Within HSE06 on r2SCAN geometries, an O atom (bonded to 1 Ga and 3 Zn; 2.83 Å from the defect) at interstitial H (charge -1; as H on metal; nearest metals Zn at 1.7 Å, Ga at 1.8 Å, Ga at 2.7 Å, Zn at 2.8 Å and Zn at 3.0 Å) in amorphous Ga-Zn oxide (Ga:Zn = 1:2) (remark: such values missed their lab check; a learned potential made the glass; usually not the lowest form at this charge; includes a lasting rearrangement of the glass) is found to have a ¹⁷O NMR quadrupolar coupling parameter C_Q of 1.83 MHz.
Within r2SCAN+rVV10, the reaction B-C + CH3OH → B-OCH3 + H-C of one molecule with one B-C bond in amorphous SiBCN with 8 at.% H (Si28B24N54C8H10 model) (lowest found in a search over such bonds) (remark: this method missed its lab check on reaction energies; the glass is a bond-switching model; this glass's gap and easiest reactions may be those of defects; the attacked bond doesn't fully break) is found to have a ΔE_rxn (vs. free molecule + empty glass, negative = favourable) of -2.27 eV.